Calculated properties

| Formula | Symmetry | Method | net spin moment [μ_B/atom] |
|---|---|---|---|
| orthorhombic perovskite strontium zirconate | No. 62 | HSE | 0.00 |